Computed values

Formula & Space group & Case & Method & Remark & Result \\
\hline
amorphous HfO2 with 6.7 OH per nm², then modified (added HF: 1.7 per nm²) & - & recoil ejection of HfF(OH) from the surface, kick along the outward normal to the group HfF(OH) as a whole, which has 4 Hf-O bonds to the surface and whose Hf lies 2.06 Å below the highest atom, 1.19 nm² cell at 0 K, one trajectory after a recoil of 10.69 eV & r²SCAN molecular dynamics & may be off, as the trajectory didn't conserve energy well; a learned potential made the glass & gain in potential energy (at 264.75 fs) 7.52 eV; gain in potential energy (at 343.86 fs) 8.32 eV \\
Fe on Ga's site with added H near the interface of SiO2 on the polar faces of GaN & - & 3.2 Å from the SiO$_2$/Ga-face GaN(0001) interface (interface 1), on the GaN side & HSE & one site in one model; its depth differs with its charge; not checked against measurements & transition level above valence band of GaN (+1/0) 1.10 eV \\
a-InGaZnO$_4$ (6.9 OH/nm²) & - & band of the Al-O stretch of O bonded to Al and two Zn (one mode per cell) at the reacting site after the step O-AlCl2* + H2O → O-AlCl(OH)* + HCl (earlier: AlCl3 monomer binds at O-H and loses Cl as HCl), cell area 1.2 nm² & r²SCAN+rVV10 & not checked against measurements; one small patch, and a learned potential made the glass; noisy force constants; the product may have lower forms & infrared intensity (per cell, field normal to the surface) 130 km/mol \\
WC & P-6m2 & Be on the C site, rich limits from the elemental reference phases or the onset of spontaneous vacancy formation, neglecting secondary compound phases & optB86b-vdW on r²SCAN geometries & not checked against measurements & solution energy (W-rich, Be from bulk Be) 3.11 eV; solution energy (C-rich, Be from bulk Be) 3.60 eV \\
β-Si3N4(0001) with 6.0 NH2 and 6.0 NH per nm² & - & Si atom (in H8NSi3; bonded to 2 H and N, and to N of the surface) of the adsorbed product of the step N-H* + SiH3(NSi2H6) → N-SiH2(NSi2H6)* + H2, coverage 0.67 per nm² & HSE06 ΔSCF on r²SCAN+rVV10 geometries & not checked against measurements; the product may have lower forms & core-level Si 2p3/2 binding-energy shift (relative to Si bonded to 3 H and N in gaseous SiH3(NSi2H6)) -1.76 eV \\
bond-breaking step RhCl(CO)$_2$* → Rh(CO)$_2$* + chlorine adatom on rhodium (211) with a preadsorbed NH density of 7.5 nm⁻² & - & surface cell area 1.07 nm² & harmonic transition-state theory on rev-vdW-DF2 & this method missed its lab check on clean surfaces' barriers; the layer rearranges into a higher form than its reference, and a lower one may exist; may be too fast, as any rise to the separated fragments isn't counted & log10 of the reaction probability per collision from the gas (300 °C, if the layer doesn't block it) 0.0 \\
interstitial H in amorphous In2O3 (in cells of 150 atoms) & - & 150-atom sample no. 1, Fermi level at the conduction band minimum, against ½H2 & HSE & a learned potential made the glass; not checked against measurements; includes a lasting rearrangement of the glass & formation energy at the most stable site (charge -1, as a hydroxyl beside two trapped electrons) 0.04 eV \\
Aurivillius-phase SrBi2Ta2O9 & Cmc21 & Be on Bi's site & r²SCAN with HSE06 band edges & a further charge may be stable; this method missed its lab check & highest stable charge 3 e; lowest stable charge -1 e \\
F occupying the oxygen site in amorphous 3:1:1 In-Ga-Zn oxide & - & oxygen position formerly bound to one gallium (1.87 Å) and three indium atoms (2.18, 2.25, 2.30 Å) & DD-PBE0 & a learned potential made the glass; not checked against measurements; one site in one model & Fermi level, counted upwards from the conduction band minimum, at which the ion takes two electrons and parts into a neutral O vacancy and a distant ion (charge +1) 0.46 eV \\
W & Pm-3n & Mn impurity & r²SCAN & this method missed its lab check on differences between solutes & equilibrium activation energy of diffusion by vacancies, from its most stable site 6.69 eV \\
an antiparallel bilayer of GaSe-type InS on ZrSe2 in AbC AccA stacking & - & sites lettered from the bottom, anions in capitals, strained to a common lattice & rev-vdW-DF2 & not checked against measurements & valence band maximum relative to the vacuum above -5.912 eV; conduction band minimum relative to the vacuum above -5.343 eV \\
oxidative-addition intermediate for RhCl(PF3)(g) + SiHCl3(g) → RhH(SiCl3)Cl(PF3)(g) & - & triplet, both the breaking and the forming bonds present & r²SCAN-D4//ωB97X-D3(BJ) & not checked against measurements & enthalpy at 298 K relative to the separated reactants -73.3 kJ/mol \\
(0001)-oriented wurtzite Al$_{0.67}$Sc$_{0.33}$N between shorted (111)-oriented platinum electrodes & - & 8 cation planes thick, ordered alloy with zigzag chains of the rarer cation, fcc Pt strained to fit the film, abrupt single-domain model, with Ta in place of the metal of the electrode's first plane at its top interface, at the top electrode & r²SCAN+rVV10 & this method missed its lab check; an electrode reconstructed; includes any change in the interface's bonding & change in the electron barrier on polarization switching (pointing away from the electrode minus toward it) -1.02 eV; effective screening length -0.040 Å \\
bare ZnO(10-10) in the wurtzite structure & - & ordered monolayer of the carboxylic acid C12H24O2 (R-COOH → RCOO* + H*, R = undecyl, H* on a surface anion), 2-molecule cell, 3.98 molecules/nm² & rev-vdW-DF2 & not checked against measurements & reaction energy per molecule (from the uncoated surface and the gas, negative if favourable) -2.88 eV; reaction energy per area (from the uncoated surface and the gas, negative if favourable) -11.5 eV/nm² \\
interstitial C near the interface of amorphous Al2O3 on amorphous InGaZn4O7 & - & 3.5 Å into the amorphous InGaZn4O7 from interface 2, bonded to 3 O at charge +4, bonded to 1 In + 2 O at charge +2 & HSE & one site in one model; one charge is only metastable; the glass itself may hold the carrier; includes a wider rearrangement of the stack; not converged with the cell's size; this method missed its lab check; includes rebonding & vertical level above valence band of amorphous InGaZn4O7 (charge +3 to +4) 0.17 eV; relaxation energy after the vertical transition (charge +3 to +4) 2.95 eV; mass-weighted displacement ΔQ between the charge states (+4/+3) 10.4 amu^½ Å \\
ZrSi$_2$ & Cmcm & freestanding [100]-oriented nanowire, 1.32 nm in diameter,, 30 atoms per unit cell, composition Zr$_{10}$Si$_{20}$, T = 300 K, transport along the wire axis & PBEsol + non-self-consistent spin-orbit coupling on rescaled r²SCAN geometries & not checked against measurements; partly reconstructed from the ideal cut & ballistic conductance 3.73 G₀; ballistic conductance per cross-sectional area 0.216 ×10¹⁵ S/m²; ratio to the bulk's ballistic conductance per area 0.636; ratio to the bulk's conductivity (at the same constant relaxation time) 0.251 \\
the aqueous cleavage of the Si-N bond of SiF3-N(SiH3)2 (a cluster model of silicon nitride) by H2O2 (keeping its O-O bond) & - & 3 further explicit waters, etchant at 1 mol/L, associative path & ωB97M-V/SMD//B3LYP-D4 & this method missed its lab check; ωB97M-V's Si-N barriers are far below those from measured etch rates & Gibbs energy barrier at 25 °C (largest rise from the reactants or any minimum reached first) 49.9 kJ/mol; log10 of the Eyring rate per bond in s⁻¹ (25 °C, 1 mol/L of etchant) 4.1; log10 of the second-order Eyring rate constant per bond in L mol⁻¹ s⁻¹ (25 °C, dilute limit) 4.1 \\
alpha-Al$_2$O$_3$ & R-3c & Ir interstitial defect, charge +1, atom: Al with 4 O at 1.76 to 1.97 Å and 1 Ir at 2.20 Å, 2.2 Å from the defect & PBEsol ΔSCF on r²SCAN geometries & such values missed their lab check, which had only other elements & core-level Al 2p binding-energy shift (relative to the perfect crystal) -0.45 eV \\
reaction MoO2I2(g) + 4 CH3OH(g) → Mo(s) + 4 HCHO(g) + 2 H2(g) + I2(g) + 2 H2O(g) & - & - & RPBE//rev-vdW-DF2 & this method missed its lab check, putting depositions too far uphill & electronic reaction energy 5.22 eV; reaction free energy with each gas at 1 bar (200 °C) 2.08 eV; reaction free energy with each gas at 1 bar (300 °C) 1.57 eV; reaction free energy with each gas at 1 bar (400 °C) 1.07 eV \\
fluorinated (110) surface of rutile SnO$_2$ bearing 9.3 F atoms per nm² & - & reaction Sn(N2H4)* + N2H4(g) → Sn(N2H4)2* at a top Sn atom (originally bonded to 5 O and 1 F), 1.29 nm² surface cell & RPBE//r²SCAN+rVV10 & not checked against measurements; a state may be metastable; sensitive to the slab's thickness & reaction energy of the ligand's uptake 0.20 eV \\
cubic Y$_2$O$_3$ & - & Zr on the Y site, charge 0, spin 1/2, on the Y site with 6 O at a mean 2.28 Å, about C3 symmetry, nucleus: Y with 6 O at 2.25 to 2.32 Å, 3.5 Å from the atom with the most spin, mean of 3 alike & HSE & hardly checked against measurements for such a metal; the isotropic part lacks core polarization & isotropic ⁸⁹Y hyperfine coupling a -3.18 MHz; axial ⁸⁹Y hyperfine coupling b (A∥ = a + 2b) -0.10 MHz \\
Co(CH$_2$CHCH$_2$)(CO)$_3$* dissociation into Co(CH$_2$CHCH$_2$)(CO)$_2$* and CO* on Co(0001) & - & - & r²SCAN+rVV10//rev-vdW-DF2 & the same calculation in rev-vdW-DF2 missed its lab check; its magnetic state may differ from rev-vdW-DF2's; it probably has a faster way to split; the saddle is mainly another motion than the bond's breaking & energy of the transition state relative to the gas-phase reactant -2.49 eV \\
zinc-blende GaP & F-43m & Si on Ga's site next to a vacancy of P, charge +1, spin 1/2, about Cs symmetry, nucleus: Ga with 4 P at 2.36 to 2.37 Å, 7.66 Å from the atom with the most spin, mean of 2 alike & PBEsol on HSE06 geometries & this charge is never the stable one; the isotropic part lacks core polarization & isotropic ⁶⁹Ga hyperfine coupling a 36.7 MHz; axial ⁶⁹Ga hyperfine coupling b (A∥ = a + 2b) 2.57 MHz \\
HfZrO4 & Pc & Sr on Hf's site next to W on Hf's site, polar orthorhombic phase, Hf and Zr in alternate (001) planes, charge +1, spin 1/2, about C1 symmetry, nucleus: Sr with 8 O at 2.31 to 3.04 Å, part of the defect, 2.32 Å from the atom with the most spin & HSE & this charge is never the stable one & quadrupole coupling eQVzz/h of ⁸⁷Sr 30.7 MHz; field-gradient asymmetry η 0.79; net spin on the atom (in its Voronoi cell) 0.021 electrons; net s spin on the atom (in its PAW sphere) 0.008 electrons; net p spin on the atom (in its PAW sphere) 0.013 electrons; net d spin on the atom (in its PAW sphere) 0.013 electrons \\